Computed values

Rh2FeSe6 [No. 12] by PET-OMat-S (machine-learned potential) → ΔE_f -0.38 eV/atom
Na3NbSe2Te2 [No. 42] by GGA-PBEsol → ΔE_f -0.75 eV/atom
CuOCl [No. 33] by SevenNet-l3i5+D3(BJ) (machine-learned potential) → ΔE_f -0.37 eV/atom
Ag3AlF8 [No. 21] by GGA-PBEsol → ΔE_f -1.85 eV/atom
HgZn2SeTe2 [No. 156] by GGA-PBEsol → ΔE_f -0.32 eV/atom
Ta3Pt5 [No. 65] by GGA-PBEsol → ΔE_f -0.61 eV/atom
MgAl2P2 [P63/mmc] by r2SCAN+rVV10 → ΔE_f -0.56 eV/atom
C6H7NTe3 [P21/m] by r2SCAN meta-GGA (remark: doubtful: it includes the strain energy of another functional's geometry) → ΔE_f 0.17 eV/atom